Formula & Symmetry & Case & Method & Remark & Result \\
\hline
ZrNbRu$_2$Si$_2$ & Pm, #6 & - & DFT-r2SCAN & - & near-Fermi-level density of states (DOS, window half-width ≈ 0.4 eV) 0.568 states/eV per atom \\
CuInSiO$_4$ & I2$_1$2$_1$2$_1$, #24 & under 3 GPa & AM05 & - & near-Fermi-level density of states (DOS, window half-width ≈ 0.4 eV) 0.391 states/eV per atom \\
NbO$_2$ & C2/m, #12 & - & DFT-PBEsol & - & near-Fermi-level density of states (DOS, window half-width ≈ 0.4 eV) 0.312 states/eV per atom \\
Ti$_5$B$_2$Si & I4/mcm, #140 & - & SCAN & - & near-Fermi-level density of states (DOS, window half-width ≈ 0.4 eV) 1.206 states/eV per atom \\
InLi$_3$O$_2$ & Cmme, #67 & - & DFT (LDA) & doubtful: it relaxed to a cell whose proportions differ from the given one's by over 8% & near-Fermi-level density of states (DOS, window half-width ≈ 0.4 eV) 0.166 states/eV per atom \\
Pd$_2$CuIn & P3m1, #156 & - & PW91 & doubtful & near-Fermi-level density of states (DOS, window half-width ≈ 0.4 eV) 0.743 states/eV per atom \\
Ta$_3$WMo$_4$N$_4$ & P4mm, #99 & +1.5% (001) biaxial strain, out-of-plane dimension fixed & DFT (LDA) & - & near-Fermi-level density of states (DOS, window half-width ≈ 0.4 eV) 0.316 states/eV per atom \\
Sb$_4$SeS & Pc, #7 & - & DFT-PBEsol & - & near-Fermi-level density of states (DOS, window half-width ≈ 0.4 eV) 0.474 states/eV per atom \\
TaNbO$_4$ & Pmmm, #47 & +1% strain along the [010] axis, no transverse cell relaxation & DFT-PBEsol & - & near-Fermi-level density of states (DOS, window half-width ≈ 0.4 eV) 0.428 states/eV per atom; E$_{strained}$ − E$_{unstrained}$ 1.844 meV per atom; applied uniaxial stress (σ > 0 for tension) 5.488 GPa \\
TiMo$_3$S$_4$Se$_4$ & Pmm2, #25 & - & GFN1-xTB (tight binding) & doubtful: the cell isn't fully relaxed & near-Fermi-level density of states (DOS, window half-width ≈ 0.4 eV) 0.376 states/eV per atom \\
TaSi$_2$CGe$_2$ & P3m1, #156 & -4.5% (0001) biaxial strain, out-of-plane dimension fixed & rSCAN & - & near-Fermi-level density of states (DOS, window half-width ≈ 0.4 eV) 0.333 states/eV per atom \\
KLiMn$_3$S$_6$ & C2, #5 & under 12 GPa & DFT-PBEsol & doubtful & near-Fermi-level density of states (DOS, window half-width ≈ 0.4 eV) 0.490 states/eV per atom; spin polarization around the Fermi energy 4.20 %; highest spin moment of any atom 1.538 μ_B \\
Ta$_2$Mo$_2$S$_7$Se & P3m1, #156 & - & DFT (LDA) & - & near-Fermi-level density of states (DOS, window half-width ≈ 0.4 eV) 0.329 states/eV per atom \\
TaNbRu$_2$ & P4mm, #99 & (110) in-plane biaxial strain of +3% & DFT-r2SCAN & - & near-Fermi-level density of states (DOS, window half-width ≈ 0.4 eV) 0.747 states/eV per atom; E$_{strained}$ − E$_{unstrained}$ 26.45 meV per atom; direction-averaged in-plane stress σ$_{ip}$ (positive for tension) 8.369 GPa \\
WMo6C7 & P-6m2 & +1.6% biaxial strain in the (11-20) plane, other dimensions held & DFT-PBEsol & - & near-Fermi-level density of states (DOS, window half-width ≈ 0.4 eV) 0.220 states/eV per atom; E$_{strained}$ − E$_{unstrained}$ 14.75 meV per atom; direction-averaged in-plane stress σ$_{ip}$ (positive for tension) 14.26 GPa \\
LaYRu$_6$Si$_4$ & Pmmm, #47 & -3% (010) biaxial strain, out-of-plane dimension fixed & DFT-PBEsol & - & near-Fermi-level density of states (DOS, window half-width ≈ 0.4 eV) 0.682 states/eV per atom; E$_{strained}$ − E$_{unstrained}$ 44.72 meV per atom; direction-averaged in-plane stress σ$_{ip}$ (positive for tension) -15.97 GPa \\
Nb$_2$AsP & Cm, #8 & - & DFT (LDA) & - & near-Fermi-level density of states (DOS, window half-width ≈ 0.4 eV) 0.274 states/eV per atom \\
Ti$_3$Ta$_2$Nb$_2$N$_7$ & R3m, #160 & under 12 GPa & rSCAN & - & near-Fermi-level density of states (DOS, window half-width ≈ 0.4 eV) 0.390 states/eV per atom \\
Ba$_2$YCu$_3$O$_8$ & P4/mmm, #123 & (001) in-plane biaxial strain of +2% & DFT-PBEsol & - & near-Fermi-level density of states (DOS, window half-width ≈ 0.4 eV) 0.547 states/eV per atom; E$_{strained}$ − E$_{unstrained}$ 9.317 meV per atom; direction-averaged in-plane stress σ$_{ip}$ (positive for tension) 6.285 GPa \\
TiTaW$_2$Co$_{12}$ & Amm2, #38 & - & DFT-PBEsol & - & near-Fermi-level density of states (DOS, window half-width ≈ 0.4 eV) 0.971 states/eV per atom \\
TaNbN2 & Amm2 & Amm2 order with 58% unlike pairs & DFT (LDA) & - & near-Fermi-level density of states (DOS, window half-width ≈ 0.4 eV) 0.099 states/eV per atom \\
CrN & I4/mmm, #139 & - & BLYP & doubtful & near-Fermi-level density of states (DOS, window half-width ≈ 0.4 eV) 0.425 states/eV per atom \\
CrTiCN & Cm, #8 & - & DFT-PBEsol & - & near-Fermi-level density of states (DOS, window half-width ≈ 0.4 eV) 0.401 states/eV per atom; highest spin moment of any atom 1.491 μ_B \\
VW$_2$NbS$_8$ & Pmm2, #25 & +1% [100] uniaxial strain & DFT-PBE & - & near-Fermi-level density of states (DOS, window half-width ≈ 0.4 eV) 0.291 states/eV per atom; spin polarization around the Fermi energy -16.49 % \\